First-principles data

Calculations on InSbS (space group Cm) with r2SCAN meta-GGA yield a Kurtz–Perry effective second-harmonic generation coefficient dKP of 36.1 pm/V, a maximum SHG coefficient d for parallel pump and harmonic polarizations of 67.7 pm/V and a Miller's delta of 0.043 pm/V.

Calculations on Ag3VSe4 (space group P-43m) with r2SCAN meta-GGA yield a Kurtz–Perry effective second-harmonic generation coefficient dKP of 3.14 pm/V, a maximum SHG coefficient d for parallel pump and harmonic polarizations of 4.28 pm/V, an optical refractive index of 2.497 and a Miller's delta of 0.022 pm/V.

With r2SCAN meta-GGA, we obtain for TlAgTeO3 (space group Iba2) a Kurtz–Perry effective second-harmonic generation coefficient dKP of 5.32 pm/V, a maximum SHG coefficient d for parallel pump and harmonic polarizations of 8.46 pm/V and a Miller's delta of 0.062 pm/V.

With r2SCAN meta-GGA, we obtain for Zn2AsPO7 (space group Cm) a Kurtz–Perry effective second-harmonic generation coefficient dKP of 0.88 pm/V, a maximum SHG coefficient d for parallel pump and harmonic polarizations of 1.33 pm/V and a Miller's delta of 0.079 pm/V.